Simulation summary

compound, case, functional, remark, result
oxygen interstitial (O_i) in a-In-Ga-Zn-O with In:Ga:Zn = 3:2:1, "at a site where it rests at charge 0 as a peroxide ion, with O bonded to Ga at 1.89 Å, Ga at 2.06 Å, and O bonded to Ga at 2.08 Å, In at 2.15 Å, In at 2.34 Å", DD-PBE0, "a learned potential made the glass; not checked against measurements, and a related check on crystals missed; a single hole may be bound too weakly; one site in one model", Ec − ε(0/−) 0.79 eV; Ec − ε(−/2−) 1.26 eV; ε(0/−) − Ev 2.60 eV; ε(−/2−) − Ev 2.14 eV
electron-impact cracking of PH2(SiH3) gas to PH2⁺ + SiH3 + 2e⁻, -, B2GP-PLYP-D3(BJ)//ωB97X-D3(BJ), not checked against measurements, thermochemical onset at 0 K 12.75 eV
gas-phase reaction Ru(Me-amd)2(CO)2 → Ru(Me-amd)(CH3)(CO)2 + CH3NCNCH3, "Me-amd: N,N'-dimethylacetamidinate", rev-vdW-DF2//PBE0-D3(BJ), not checked against measurements, reaction enthalpy at 298 K 196.3 kJ/mol
Ce-doped monoclinic Hf0.5Zr0.5O2 (P21/c) with 12.5% of cation sites substituted, "stress-free, one quasi-random Hf14Zr14Ce4O64 cell", PBEsol, not checked against measurements, total energy difference with respect to the polar Pca2_1 polymorph -29.5 meV per formula unit
"amorphous multicomponent oxide with In, Ga and Zn cations in a mole ratio of 5:1:3", "O atom (bonded to 2 In and 2 Zn; 3.44 Å from the defect) at an O vacancy (charge 0; the missing O was bonded to 3 In and 1 Zn; nearest metals Zn at 1.6 Å, In at 2.0 Å, In at 2.2 Å, In at 2.4 Å and In at 3.6 Å)", LAK on r2SCAN geometries, such values missed their lab check; a learned potential made the glass; it may ionize in a larger cell, C_Q(¹⁷O) 2.81 MHz
aqueous equilibrium [CdCl3(H2O)3]⁻ + Cl⁻ ⇌ [CdCl4]²⁻ + 3 H2O, -, PBE0-D3(BJ)/SMD//B3LYP-D4 with 12 explicit outer waters, the same calculation in ωB97M-V/SMD missed its lab check; the method's mean absolute error on like measurements is 2.2 log units, binding constant expressed as log10 K at 25 °C 0.9
"amorphous multicomponent oxide with In, Ga and Zn cations in a mole ratio of 1:3:6", "O atom (bonded to 1 Ga and 2 Zn; 3.27 Å from the defect) at interstitial H (charge +1; as a hydroxyl; nearest metals Zn at 2.4 Å, Ga at 2.5 Å, Zn at 2.6 Å, Zn at 2.8 Å and Zn at 2.9 Å)", HSE06 on r2SCAN geometries, such values missed their lab check; a learned potential made the glass, C_Q(¹⁷O) 5.63 MHz
alpha-quartz silicon(IV) oxide, "Cu interstitial adjacent to C replacing Si (Cu_i–C_Si), charge 0, spin 1/2, about C2 symmetry, nucleus: Cu with 2 O at 1.78 Å and 1 C at 1.91 Å, part of the defect and with the most spin", HSE06, "transition-metal guests' couplings missed their lab check; much of the isotropic part may be the PAW potential's error; the orbital term is left out, and may be large", smallest-magnitude principal value of the ⁶³Cu hyperfine tensor 14.2 MHz; ⁶³Cu hyperfine A-tensor eigenvalue with the second-largest absolute value 47.2 MHz; largest-magnitude principal ⁶³Cu HFCC -710 MHz; ⁶³Cu Fermi contact term due to core polarisation -174 MHz
aqueous equilibrium [Cu(C2H5O7P2)(H2O)4]⁻ ⇌ [Cu(C2H5O7P2)(OH)(H2O)2]²⁻ + H2O + H⁺, "ligand, in any protonation state: 1-hydroxyethane-1,1-diphosphonate", PBE0-D3(BJ)/SMD//B3LYP-D4 with 12 explicit outer waters, the same calculation in ωB97M-V/SMD missed its lab check; the method's mean absolute error on like measurements is 2.2 log units, ionisation constant pKa at 25 °C 4.8
the gas-phase dissociative electron attachment e⁻ + BMe2I → BMeI⁻ + CH3, -, r2SCAN-D4//ωB97X-D3(BJ), not checked against measurements, thermochemical onset at 0 K 3.32 eV
"amorphous multicomponent oxide with In, Ga and Zn cations in a mole ratio of 2:1:2", "O atom (bonded to 3 In and 1 Ga; 3.79 Å from the defect) at interstitial H (charge -1; as a hydroxyl; nearest metals Ga at 2.3 Å, In at 2.4 Å, Zn at 2.7 Å, In at 2.7 Å and Zn at 2.8 Å)", r2SCAN, "such values missed their lab check; a learned potential made the glass; it may ionize in a larger cell; metals trap two of the electrons, and in HSE06 such forms are almost never as stable as charge +1", C_Q(¹⁷O) 2.27 MHz; electric-field-gradient (EFG) asymmetry η 0.89
bare (-111)-oriented monoclinic HfO2 surface, "ordered monolayer of the amine C6H7N (R-NH2 → RNH2*, R = phenyl), 4.58 molecules per nm², 2 per cell", optB88-vdW on rev-vdW-DF2 geometries, "this kind of calculation missed its lab check; such changes were mostly too negative; protons moved, so the layer isn't quite the equation's product", "ΔWF upon coating (vacuum-level offset, band bending not included) -1.24 eV"
single Ru adatom on the Cu(111) surface whose outermost layer is one-quarter Ga, -, transition-state theory on PBEsol with r2SCAN+rVV10's prefactor, "not checked against measurements; the added element's arrangement is assumed; the prefactor is assumed, and may be tenfold off", adatom-surface atom exchange rate per path at 25 °C 110 s⁻¹; adatom-surface atom exchange rate per path at 100 °C 13000 s⁻¹; adatom-surface atom exchange rate per path at 250 °C 2.9e+06 s⁻¹; adatom-surface atom exchange rate per path at 400 °C 5.8e+07 s⁻¹
5-layer stack of WS2 in AbA BcB CbC BaB AcA stacking, "sites lettered from the bottom, anions in capitals", HSE06 on r2SCAN+rVV10 geometries, not checked against measurements, average electrostatic potential at the atoms of layer 2 relative to those of layer 1 (layers numbered from the bottom) -42.0 mV; average electrostatic potential at the atoms of layer 3 relative to those of layer 2 (layers numbered from the bottom) -0.2 mV; average electrostatic potential at the atoms of layer 4 relative to those of layer 3 (layers numbered from the bottom) -49.3 mV; average electrostatic potential at the atoms of layer 5 relative to those of layer 4 (layers numbered from the bottom) -54.8 mV
gas-phase dissociation AlH3(NEtMe2) → AlH2(NEtMe2) + H, -, PBE0-D3(BJ)//ωB97X-D3(BJ), not checked against measurements, ΔE_diss(0 K) 3.53 eV
(21-31) twin boundary in hcp Ru with N solute, "most stable interstitial site, one solute atom per 0.93 nm²", r2SCAN, this method missed its lab check, E_seg relative to an interstitial site in bulk Ru (negative if bound) -1.70 eV